Computed values

Formula  Space group  Case  Functional  Remark  Formation energy [eV/atom]  measured
Li3CrO3H3  R3  -  RPA@r2SCAN  doubtful: it includes the strain energy of another functional's geometry  -1.1  -
MgPb3Se3Te  Pmm2  -  N12  -  -0.5  -
MgZn5S4Te2  R3  -  SCAN  doubtful: it includes the strain energy of another functional's geometry  -0.9  -
CaB6  Pm-3m  -  DFT-PBEsol  -  -0.4  formation enthalpy -28.6 kcal/mol (298 K)
Pb3GeS3Se  R3m  -  DFT-PBEsol  -  -0.5  -
SrClI  C2/m  -  r2SCAN+D3(BJ)  -  -2.5  -
Ni3Pt5Si4  I-42m  I-42m order with 75% unlike pairs  LAK  doubtful: it includes the strain energy of another functional's geometry  -0.6  -
PtTaCl6  C2/m  -  rev-vdW-DF2  -  -1.0  -
NbCuAl  Imma  -  DFT (LDA)  doubtful: it includes the strain energy of another functional's geometry  -0.3  -
RhSiS  P21/c  -  DFT-PBEsol  -  -0.7  -
Sn3Pb5O8  I4mm  -  rSCAN  -  -1.4  -
NaSbV4O12  P-1  -  DFT-r2SCAN  doubtful: it includes the strain energy of another functional's geometry  -2.4  -